Compound & Space group & System & Method & Remark & Result \\
\hline
AuAl3P4 & P3m1 & - & DFT (PBEsol) & - & bulk modulus B0 89 GPa \\
Hf₂Mn₃Fe & R3̄m, rhombohedral & - & optB86b-vdW & doubtful: it includes the strain energy of another functional's geometry & formation enthalpy -0.3 eV/atom \\
InGa₃As₂Sb₂ & Amm2, orthorhombic & pressurized to 4 GPa & hybrid DFT (HSE06) & - & calculated minimum direct band gap 0.425 eV \\
LaNiSi₂ & R3̄m, rhombohedral & with the lattice vectors of SrNiSi₂ & optB86b-vdW & - & electronic DOS in a window of about ±0.2 eV centered on the Fermi energy 0.411 states/eV per atom; ⟨vF⟩ 5.411 10⁵ m/s \\
Sr₂Si₃Al & P6̄m2, hexagonal & with the lattice vectors of Sr₂Ga₃Al & DFT (r2SCAN) & - & average distance from each atom to its closest neighbor 2.801 Å; average Si-site bond length (3 nearest neighbors) 2.508 Å \\
AgCd₂AlSe₄ & I4̄2m, tetragonal & - & OFR2 & - & V/N 26 Å³ per atom \\
CrCoNi₃ & Cm, monoclinic & - & HSE12s & - & electronic DOS in a window of about ±0.4 eV centered on the Fermi energy 0.335 states/eV per atom; spin polarization near the Fermi level -16.95 %; largest single-site spin moment (m_max) 3.978 μB \\
Cd2Zn2S3Te & R3m & - & HISS+SOC & - & calculated energy gap 0.5 eV \\
Ba₂SrLa₃Ca₆ & I4mm, tetragonal & +3% biaxial strain in (110), no Poisson relaxation & CHGNet 0.3.0 (machine-learned potential) & - & softest optical mode frequency at q = 0 (negative if unstable) 31.06 cm-1 \\
SrLa₂SnO₆ & R3, rhombohedral & pressurized to 4 GPa & DFT (r2SCAN) & - & V/N 15 Å³ per atom \\
La₂CoNi₅Cu₄ & Cmmm, orthorhombic & - & hybrid DFT (HSE06) & doubtful: the average over energy may be far from the value at the Fermi level itself, and can even change the other way & electronic DOS in a window of about ±0.4 eV centered on the Fermi energy 0.272 states/eV per atom \\
Ti₆Ga₂O & P3̄m1, trigonal & - & MACE-MPA-0 (machine-learned potential) & - & formation enthalpy -0.9 eV/atom \\
Sc₂In₂YN₅ & R3m, rhombohedral & - & hybrid DFT (HSE06) & - & calculated minimum direct band gap 2.805 eV \\
BaPtF₆ (barium hexafluoroplatinate) & R3̄m, rhombohedral & - & DFT (PBEsol) & - & GH 22.50 GPa; Hill-averaged Young's modulus 59.25 GPa; elastic stiffness constant C11 77.54 GPa; elastic stiffness constant C12 38.54 GPa; elastic stiffness constant C13 35.09 GPa \\
LaNi₃Cu₂ & P6/mmm, hexagonal & biaxial ε∥ = +1.2%, (0001) plane & DFT (r2SCAN) & without LO-TO splitting & maximum zone-center phonon frequency (no LO-TO splitting) 291 cm-1 \\
Ga₂Sb & P6₃/mmc, hexagonal & ε_[0001] = -1.2%, uniaxial & DFT (r2SCAN) & without LO-TO splitting & maximum zone-center phonon frequency (no LO-TO splitting) 125 cm-1 \\